Calculated properties

crystal & symmetry & case & functional & calculated energy band gap [eV] \\
\hline
Nb2MoWS2Se6 & Pm, No. 6 & superlattice period 2 + 2 & r2SCAN+rVV10 & 0.00 \\